compound, symmetry, case, theory, result
ordered Cs0.5Rb0.5K2TeH, I4/mmm, -, DFT-PBEsol, polycrystalline transverse sound velocity 1.838 km/s; Debye temperature from elastic wave velocities 190.0 K
MgZr2C, R3m, on the lattice of MgTi2C, DFT-PBEsol, in-plane ρ0 × λ (⊥ c) 12.38 10⁻¹⁶ Ω m²; c-axis resistivity–mean free path product 16.35 10⁻¹⁶ Ω m²